With PET-OMat-S (machine-learned potential), we obtain for Fe4Co3Ni intermetallic [P4/mmm, tetragonal] a lowest zone-center optical phonon frequency (negative if imaginary) of 106.9 cm⁻¹. Calculations on wurtzite InSb [P63mc] (+2% biaxial strain in the (0001) plane, other dimensions held) with PBEsol yield a lowest zone-center optical phonon frequency (negative if imaginary) of 29.46 cm⁻¹. With SevenNet-0+D3(BJ) (machine-learned potential), we obtain for Al2InGaO6 (aluminum indium gallium oxide) [P-6m2, hexagonal] a lowest zone-center optical phonon frequency (negative if imaginary) of -223.2 cm⁻¹. With PET-OMat-S (machine-learned potential), we obtain for CaLaPd4Ge4 [C2/m] a lowest zone-center optical phonon frequency (negative if imaginary) of 38.15 cm⁻¹. With PET-OMAD-S (machine-learned potential), we obtain for Na2SnPbI6 (sodium tin lead iodide) [P4/m, tetragonal] a lowest zone-center optical phonon frequency (negative if imaginary) of -52.88 cm⁻¹. Calculations on MnAuSb [F-43m] (on the lattice of MnPtSb) with PBEsol yield a lowest zone-center optical phonon frequency (negative if imaginary) of 161.1 cm⁻¹. With PBEsol, we obtain for Al4P2AsSb [Pmm2, orthorhombic] (4 GPa) a lowest zone-center optical phonon frequency (negative if imaginary) of 60.69 cm⁻¹. Calculations on PbZnO2 (lead zinc oxide) [P4/nmm, tetragonal] (biaxially strained by +3% in the (001) plane, cell otherwise fixed) with PBE+D3(BJ) yield a lowest zone-center optical phonon frequency (negative if imaginary) of 30.98 cm⁻¹. Calculations on HfCoNiSi2 (hafnium cobalt nickel silicide) [I-4m2, tetragonal] with PET-OMat-S (machine-learned potential) yield a lowest zone-center optical phonon frequency (negative if imaginary) of 135.1 cm⁻¹. Calculations on anatase-type ZrO2 (+1.5% (001) biaxial strain) with PBEsol yield a lowest zone-center optical phonon frequency (negative if imaginary) of 136.6 cm⁻¹, a relative permittivity ε_r (electronic contribution, averaged over directions) of 4.494, an orientationally averaged refractive index in the long-wavelength limit of 2.120 and an optical anisotropy Δn (n_e − n_o) of -0.043. When unstrained ZrO2 (baddeleyite, P21/c) is measured, the size of the birefringence is 0.07 (greatest minus least index). When unstrained ZrO2 (phase not stated) is measured, the electronic permittivity is 4.8 (refractive index squared) and the refractive index is 2.2 (at 633 nm). With PBEsol, we obtain for B3 AlP (-0.5% (110) biaxial strain) a lowest zone-center optical phonon frequency (negative if imaginary) of 436.8 cm⁻¹, a relative permittivity ε_r (electronic contribution, averaged over directions) of 8.313 and an orientationally averaged refractive index in the long-wavelength limit of 2.883. Experimentally, unstrained AlP (cubic, F-43m) has an electronic permittivity of 7.6. Experimentally, unstrained AlP (sphalerite, F-43m) has a refractive index of 3.1 (298 K, far infrared, below TO phonon (static)). Calculations on ordered Ga0.5Al0.5N [P3m1, trigonal] with PBE+D3(BJ) yield a lowest zone-center optical phonon frequency (negative if imaginary) of 197.3 cm⁻¹. With PBEsol, we obtain for fluorite-type Sn2Pt [Fm-3m, cubic] (-2.4% (001) biaxial strain) a lowest zone-center optical phonon frequency (negative if imaginary) of 134.9 cm⁻¹. With LDA, we obtain for ThCd2 intermetallic [P6/mmm, hexagonal] a lowest zone-center optical phonon frequency (negative if imaginary) of 70.12 cm⁻¹. Calculations on ZnCdSeTe [P3m1, trigonal] with SevenNet-l3i5 (machine-learned potential) yield a lowest zone-center optical phonon frequency (negative if imaginary) of 38.46 cm⁻¹. Calculations on Ag2S (silver sulfide) [Cmcm, orthorhombic] (biaxially strained by -1.5% in the (001) plane, cell otherwise fixed) with RPBE yield a lowest zone-center optical phonon frequency (negative if imaginary) of 33.19 cm⁻¹.